Compound & Space group & System & Theory & Nearest N–Co separation [angstrom] \\
\hline
cubic Co & Fm-3m & Ti_Co-N_i pair, 108-site supercell, 1.93 Å apart, sharing 4 host neighbours, N beside 5 Co & r²SCAN & 1.85 \\